Computed values

MnCoTiSi2 (I-4m2) | HSE12s | computed band gap 0.00 eV
Y6Si2PTe3 (C2/m), +3% equibiaxial strain in (001) | r²SCAN | computed band gap 0.00 eV
C2Cl4N3P (Cmcm), (001)-plane biaxial strain: +1%, cell clamped out of plane | HSE06+D3 | mean distance to the nearest neighbour 1.553 Å | shortest distance from P to its first shell of neighbours 1.607 Å | longest distance from P to its first shell of neighbours 1.607 Å
Cs2InCrBr6 (Fm-3m) | LDA (remark: not the ground state) | hole mass (harmonic mean over directions) 0.352 m_e | largest spin moment on one atom 2.741 μB
FeNi2B (Pnma), +1.5% equibiaxial strain in (001) | PBEsol+SOC | magnetic moment 0.69 μB/atom
CsRbSn2O3 (R-3m), applied [1-100]–[0001] shear of +1.2% | r²SCANh | computed smallest direct gap 1.913 eV
TiAu4 (C2/m) | LAK (remark: doubtful: it includes the strain energy of another functional's geometry) | energy relative to the I4/m structure 38.72 meV/atom
tetragonal perovskite potassium metaniobate, +2% equibiaxial strain in (110) | r²SCAN (remark: doubtful) | electron effective mass 0.44 m_e
BaCaPb (Pnma), pressure: 3 GPa | BLYP | computed band gap 0.23 eV
TaPd7 (I4/mmm), +3% equibiaxial strain in (110) | TM | density of states within about 0.2 eV of the Fermi level 0.484 states/eV per atom
Ti4Al2CN (P-31m), pressure: 20 GPa | r²SCAN | lattice constant a 5.061 Å | lattice constant c 13.14 Å | density 4.639 g/cm³ | mean distance to the nearest neighbour 2.205 Å | shortest distance from Al to its first shell of neighbours 2.709 Å | longest distance from Al to its first shell of neighbours 2.923 Å [experiment: Ti2AlC0.5N0.5 (alloy, hexagonal, P63/mmc) at ambient pressure: density 4.2 g/cm³ (polycrystal, experimental density)]
beta-CuCNS (P6_3mc), applied [0001]–[11-20] shear of +2.25% | r²SCAN | hole mass (harmonic mean over directions) 0.790 m_e | energy relative to the unstrained cell 0.210 meV/atom | shear stress 0.183 GPa